First-principles data

According to r2SCAN meta-GGA, the (001) surface of Sc5ZrRu6 [Immm] (13.5 Å film) has a surface energy of 2.00 J/m2.
At the r2SCAN meta-GGA level, a (11$\bar{2}$0) slab of trigonal Ta$_3$Cu$_2$Al$_3$ [P3m1] (6.5 Å film) shows a surface energy of 1.80 J/m2.
According to r2SCAN+rVV10, the (010) surface of BaPbHgO2Br2 [Cm] (10.3 Å film) has a surface energy of 0.50 J/m2.
According to HSE12, a (001) slab of monoclinic PtNiZn$_3$ [C2/c] (8.6 Å film) (remark: doubtful: it includes the strain energy of another functional's geometry) has a surface energy of 1.32 J/m2.
At the vdW-DF3-opt2 level, a (100) slab of tetragonal La$_3$Ni$_2$N$_3$P$_2$ [I4/mmm] (5.7 Å film) (remark: doubtful: it includes the strain energy of another functional's geometry) shows a surface energy of 1.68 J/m2.
According to r2SCAN meta-GGA, a (100) slab of monoclinic Co$_2$Pt$_2$Ni$_5$ [C2/m] (10.2 Å film) has a surface energy of 2.54 J/m2.
At the PET-OMAD-S (machine-learned potential) level, a (010) slab of monoclinic Ag$_2$CdGeSe$_3$Te [Cm] (16.8 Å film) shows a surface energy of 0.34 J/m2.
According to DFT (PBEsol), a (010) slab of orthorhombic NiCu$_5$Al$_6$ [Cmmm] (18.5 Å film) has a surface energy of 1.01 J/m2.
According to WC, a (110) slab of tetragonal TaRuAu [I4mm] (4.7 Å film) (remark: doubtful: it includes the strain energy of another functional's geometry) has a surface energy of 1.95 J/m2.
At the HSE06 hybrid DFT level, a (10$\bar{1}$1) slab of rhombohedral Pt$_2$CuIn$_4$ [R$\bar{3}$m] (3.7 Å film) (remark: doubtful: it includes the strain energy of another functional's geometry) shows a surface energy of 0.76 J/m2.
At the SOGGA level, a (110) slab of tetragonal MoPt$_2$Cu [P4/mmm] (5.8 Å film) (remark: doubtful: it includes the strain energy of another functional's geometry) shows a surface energy of 2.82 J/m2.
According to r2SCAN+D3(BJ)-ATM, a (100) slab of monoclinic V$_7$Mo$_2$ [C2/m] (13.5 Å film) (remark: doubtful: it includes the strain energy of another functional's geometry) has a surface energy of 3.34 J/m2.
According to HSE06 hybrid DFT, the (110) surface of Sc2CuS [Cmcm] (10.5 Å film) (remark: doubtful: it includes the strain energy of another functional's geometry) has a surface energy of 1.42 J/m2.
At the r2SCAN meta-GGA level, a (11$\bar{2}$0) slab of rhombohedral NaLuSe$_2$ [R$\bar{3}$m] (4.0 Å film) shows a surface energy of 0.61 J/m2.
According to PET-OMat-S (machine-learned potential), a (11$\bar{2}$0) slab of trigonal ordered Hf$_{0.75}$Ti$_{0.25}$As [P3m1] (5.6 Å film) has a surface energy of 1.37 J/m2.
According to BEEF-vdW, a (10$\bar{1}$0) slab of trigonal SrSiV$_2$O$_8$ [P$\bar{3}$] (9.2 Å film) (remark: doubtful: it includes the strain energy of another functional's geometry) has a surface energy of 0.71 J/m2.
At the DFT (PBEsol) level, a (100) slab of monoclinic LaSc$_2$Rh$_9$ [C2/m] (12.6 Å film) shows a surface energy of 2.05 J/m2.
At the DFT (PBEsol) level, the (110) surface of Rb2TeO2F4 [C2/m] (20.7 Å film) shows a surface energy of 0.17 J/m2.
At the HSE06 hybrid DFT level, a (001) slab of orthorhombic MoAl$_2$ [Cmcm] (9.2 Å film) (remark: doubtful: it includes the strain energy of another functional's geometry) shows a surface energy of 2.50 J/m2.
According to HSE06 hybrid DFT, a (010) slab of orthorhombic Sc$_3$Mn$_2$PdGe$_3$ [Amm2] (11.3 Å film) (remark: not the ground state; doubtful: it includes the strain energy of another functional's geometry) has a surface energy of 1.67 J/m2.
At the HSE06 hybrid DFT level, a (10$\bar{1}$1) slab of rhombohedral Co$_2$AuSn$_4$ [R$\bar{3}$m] (10.7 Å film) (remark: doubtful: it includes the strain energy of another functional's geometry) shows a surface energy of 1.05 J/m2.
According to SevenNet-l3i5 (machine-learned potential), the (110) surface of Y5NiAu4 [P4/mmm] (9.9 Å film) has a surface energy of 0.66 J/m2.
According to HISS, a (100) slab of tetragonal MgLa$_2$Y [I$\bar{4}$m2] (7.4 Å film) (remark: doubtful: it includes the strain energy of another functional's geometry) has a surface energy of 0.78 J/m2.
At the DFT (PBEsol) level, a (10$\bar{1}$1) slab of rhombohedral Co$_2$AgSn$_4$ [R$\bar{3}$m] (10.7 Å film) shows a surface energy of 1.05 J/m2.